Simulation summary

Ho2Fe3Al in R-3m
functional: r²SCAN
calculated density: 8.53 g/cm³
formation energy ΔE_cp relative to the most competing phases: 27 meV per atom
DOS(E_F): 0.70 per eV per atom

MgHfN2 (magnesium hafnium nitride) in I41/amd, #141
functional: r²SCAN
formation enthalpy: -1.68 eV per atom

ZrTaC2 (zirconium tantalum carbide) in P4/mmm, #123
functional: r²SCAN
bulk modulus B_0: 283 GPa

(1 1 0)-oriented La2NbO10RbTi2 surface in P4mm, #99
functional: r²SCAN
surface energy: 1.17 J/m2